First-principles data

r2SCAN+rVV10 predicts that EtSH adsorbed on fluorinated bixbyite Y2O3(111), with 3.1 bridging F per nm² (0.52 intact molecules per nm²) (remark: at best metastable, as a reacted form is lower in r2SCAN+rVV10) has a shortest S(adsorbate)-Y(surface) bond length of 3.05 angstrom.